The reaction O-H* + O-Co(iPr-amd)* → (O)2Co* + HiPr-amd (later ligand exchange; following O-H* + Co(iPr-amd)2 → O-Co(iPr-amd)* + HiPr-amd; the grafted Co is bonded to one O of the surface; iPr-amd = N,N'-diisopropylacetamidinato) on OH-terminated amorphous SiO2 (4.1 OH/nm²) (lateral cell area of 1.45 nm²) was studied in rev-vdW-DF2//r2SCAN+rVV10 (remark: r2SCAN+rVV10 missed its lab check on barriers; a spin crossing wasn't calculated; may be largely strain; one patch of a glass that a learned potential made; the reference surface isn't in its lowest form), where its energy barrier measured from the start of the path equals 0.05 eV, its ΔE‡_rev (adsorbed products) equals 0.71 eV and its energetic span δE, max(E_j − E_i) with state j after state i, desorption included equals 2.07 eV.